Calculated properties

## MgCdSe2 (R-3m)
LDA results
calculated minimum direct band gap: 0.645 eV